{"formula": "Cu2MgGeSe4", "sg": "I-4", "xc": "HSE", "computed min. direct gap [eV]": 1.30}
{"formula": "V3Re4N5 (vanadium rhenium nitride)", "sg": "P-6m2", "xc": "GGA-PBEsol", "ρ_calc [g/cm^3]": 13.60, "energy above the convex hull of competing phases [meV atom⁻¹]": 11, "DOS at the Fermi level [per eV per atom]": 0.27}
{"formula": "Na6Bi2O (sodium bismuth oxide)", "sg": "C2/c", "xc": "r²SCAN+rVV10", "remark": "without spin-orbit coupling", "computed band gap [eV]": 0.05}
{"formula": "Ag3TaTe4 (silver tantalum telluride)", "sg": "P-43m", "case": "H in an interstitial position (H_i)", "xc": "the study of a defect in HSE06 (with r²SCAN+rVV10's lattice and size correction)", "EC − ED (HSE06) [eV]": 1.37, "acceptor transition level of the defect above the valence band maximum (HSE06) [eV]": 0.68, "ionisation energy of the defect's deepest level with respect to the nearer band edge (HSE06) [eV]": 0.68, "E_f(H_i⁺, EF = E_VBM) from HSE06 referenced to H2(g) [eV]": 1.57}
{"formula": "AgB3O5", "sg": "P2_12_12_1", "xc": "HSE", "atomic volume [Å^3/atom]": 11.8}
{"formula": "PbHf7Zr8O32 (lead hafnium zirconium oxide)", "sg": "I-42m", "xc": "r²SCAN", "shear modulus G [GPa]": 50, "modulus of elasticity in tension [GPa]": 136}
{"formula": "V2Mo2O11", "sg": "C2/m", "xc": "HSE", "computed band gap [eV]": 1.80}
{"formula": "MgGaAlTe2Se2", "sg": "C2", "xc": "HSE", "computed band gap [eV]": 2.63}